Calculated properties

## GaN, vacancy on the N sublattice complexed with a B-on-Ga substitution, charge +3, Cs symmetry, local vibrational mode: the 3rd highest of 9, mostly of atoms other than the defect's B
r²SCAN results
mode kinetic energy fraction on N at 1.53 Å from the defect's B: 0.35
proportion of the vibrational mode's kinetic energy carried by an N neighbour 1.52 Å away from the B of the defect (greater share of 2 such neighbours): 0.29
mode kinetic energy fraction on N at 1.52 Å from the defect B atom (lower value of 2 such neighbors): 0.29

## monoclinic ZrO2 (P21/c), Si on Zr's site next to Sr on Zr's site, charge -2, C1 symmetry, local vibrational mode: the highest of 3, mainly a stretch of O-Si
r²SCAN results
remark: the structure may be metastable in r2SCAN
mode kinetic energy fraction on O at 1.61 Å from the defect's Si: 0.55
kinetic energy distribution (KED) fraction for the Si atom in the defect: 0.39
mode kinetic energy fraction on O at 1.67 Å from the defect's Si: 0.03